Task: estimate the r²SCAN result for Rh2InSn3 (No. 42).
Answer: formation enthalpy -0.38 eV/atom

Q: What does PET-OMat-S (machine-learned potential) give for Mg3Rh2Ni (No. 65)?
A: The formation enthalpy is -0.37 eV/atom.

Task: estimate the r²SCAN result for Zn2Cd3S3Te2 (No. 160).
Answer: formation enthalpy -0.68 eV/atom

Task: estimate the r2SCAN+SOC result for Ta2NbWRu2 (No. 65).
Answer: formation enthalpy -0.31 eV/atom

Task: estimate the RPA@r2SCAN result for Ta3W2Co (No. 123).
Answer: formation enthalpy -0.07 eV/atom

Q: What does GGA-PBEsol give for SbRh3 (No. 221)?
A: The formation enthalpy is -0.26 eV/atom.

Q: What does rMS-RPBEl give for Ca3Pt2Au (P4/mmm) (remark: doubtful: it includes the strain energy of another functional's geometry)?
A: The formation enthalpy is -0.70 eV/atom.

Q: What does GGA-PBEsol give for LiScPtSn (F-43m)?
A: The formation enthalpy is -0.96 eV/atom.